Computed values

Crystal	System	Theory	Electronic density of states near the Fermi level (within about 0.2 eV) [states/eV per atom]
GaNi2P	slab model of the (010) surface, film thickness ~8 Å, plane indexed on the ordered lattice, Sb replacing the outermost P atoms	LDA	0.451